Q: What does harmonic transition-state theory on optB88-vdW//rev-vdW-DF2 give for the reaction cyclo[CCH2CHCHCHCHCHCH]* → cyclo[CCH2CCHCHCHCHCH]* + H* on Si-terminated PtSi(011) (axes b < a < c) (remark: the same calculation in rev-vdW-DF2 missed its lab check on barriers)?
A: The log10 of the forward rate constant in s⁻¹ at 200 °C is -2.6, the log10 of the forward rate constant in s⁻¹ at 300 °C is 0.2, the log10 of the forward rate constant in s⁻¹ at 400 °C is 2.1 and the common logarithm of the rate constant of the back reaction in s⁻¹ per site, at 300 °C and unit coverages is 2.1.

Q: What does DFT (r2SCAN) give for a freestanding (001) thin film (t = 0.84 nm) of NiSi (nickel monosilicide) (#62) (12 atomic planes, both surfaces ending in Si 0.59 Å above the adjacent Ni plane as cut, ordered N overlayer adsorbed on the upper surface at 5.9 atoms nm⁻², current in the [010] direction at 300 K, from atomic-sphere projections)?
A: The relative contribution of adsorbed nitrogen to the ballistic conductance is 8.6 %, the fraction of the ballistic conductance carried by layer 1 from the top (Si) is 4.9 %, the fraction of the ballistic conductance carried by layer 2 from the top (Ni) is 18.9 %, the fraction of the ballistic conductance carried by layer 3 from the top (Ni) is 14.4 %, the fraction of the ballistic conductance carried by layer 4 from the top (Si) is 2.7 % and the fraction of the ballistic conductance carried by layer 5 from the top (Si) is 2.3 %.

Task: estimate the rev-vdW-DF2 result for an ordered monolayer of the phosphonic acid C10H6F17O3P (R-PO(OH)2 → RPO3H* + H*, R = 1H,1H,2H,2H-perfluorodecyl, H* on a surface anion) on pristine α-Al2O3(0001) (coverage 2.04 molecules nm⁻², 2 per surface cell) (remark: not checked against measurements; protons moved, so the layer isn't quite the equation's product; includes a rearrangement of the surface).
Answer: reaction energy per molecule relative to the uncoated surface and gas-phase molecules (negative = favorable) -4.73 eV and monolayer formation energy per unit area from the uncoated surface and the gas (negative if favourable) -9.7 eV/nm²

Q: What does ωB97M-V//PBE0-D3(BJ) give for the gas-phase reaction Ge(NEt2)4 + HF → GeF(NEt2)3 + HNEt2 (remark: not checked against measurements; the reactants first form a complex; the barrier from the reactants' complex may be much higher)?
A: The one-step enthalpic barrier at 298 K, measured from the isolated reactants is -3.4 kJ mol⁻¹, the one-step Gibbs activation energy at 298 K and 1 bar with respect to the free reactants is 47 kJ mol⁻¹, the one-step Gibbs activation energy at 500 K and 1 bar with respect to the free reactants is 80 kJ mol⁻¹ and the one-step Gibbs activation energy at 700 K and 1 bar with respect to the free reactants is 113 kJ mol⁻¹.